DFT results

With PBEsol on HSE06 geometries, we obtain for the (Be_C–Hᵢ) defect complex in C (carbon) (space group Fd-3m, #227) (charge 0, spin 1/2, about Cs symmetry, nucleus: C with 3 C at 1.50 to 1.51 Å, 1 H at 1.65 Å and 1 Be at 1.80 Å, with the most spin) (remark: probably depends on the cell's size) an isotropic ¹³C hyperfine coupling a of 30.2 MHz, an axial ¹³C hyperfine coupling b (A∥ = a + 2b) of 22.1 MHz and a net spin on the atom (in its Voronoi cell) of 0.171 electrons.
Calculations on the (Be_Si–Ti_Si) defect complex in 4H-silicon carbide (4H polytype, charge 0, spin 1, on the hexagonal site of Si and the quasi-cubic site of Si, about Cs symmetry, nucleus: C with 1 Be at 1.79 Å and 3 Si at 1.87 to 1.88 Å, 3.16 Å from the atom with the most spin) with r2SCAN on HSE06 geometries (remark: in a test radical the isotropic part was over 25% off the all-electron value) yield an isotropic ¹³C hyperfine coupling a of 8.70 MHz and an axial ¹³C hyperfine coupling b (A∥ = a + 2b) of 3.25 MHz.